Formula  Space group  Functional  Volume per atom [Å³/atom]
Ta2W2Ir  I4/mmm  PET-OMat-S (machine-learned potential)  16.7